DFT results

| Crystal | Symmetry | Method | Mean atomic volume [Å3/atom] |
|---|---|---|---|
| ZrSnS4 | P2/m | rVV10 | 23 |